According to mBEEF, the gallium aluminum nitride GaAl$_2$N$_3$ in P3m1 (at a pressure of 3 GPa) has a mean atomic volume of 10.5 Å³ per atom.